DFT results

Task: estimate the r²SCAN result for the (110) Zr₂RuZn surface [P4/mmm, #123] (4.6 Å film).
Answer: workfunction 3.90 eV

Q: What does r²SCAN give for Zn substituting for In in a sheet of In2Po5 (1 in 10)?
A: The workfunction is 4.98 eV.

Task: estimate the HSE03 result for the (100) BaMnFeAs₂ surface [I4̄m2, #119] (3.9 Å film) (remark: doubtful).
Answer: workfunction 4.07 eV

Task: estimate the r2SCAN+D3(BJ)+SOC result for the (10-10) surface of Ti3Pd3Ge2Si [P-62m] (5.7 Å film).
Answer: workfunction 3.79 eV

Task: estimate the HSE12s result for the (100) Pd₆CuAl₂ surface [Fmmm, #69] (4.0 Å film).
Answer: workfunction 5.05 eV

Task: estimate the GGA-PBEsol result for the (100) surface of RuCo2Cu [I-4m2] (5.3 Å film).
Answer: workfunction 4.86 eV

Q: What does LDA give for a (010) film of MgNi5 (about 11 Å thick)?
A: The workfunction is 5.20 eV.

Task: estimate the PBEsol+SOC result for the (100) surface of Gd2Au2Sn [P4/mbm] (3.9 Å film).
Answer: workfunction 3.75 eV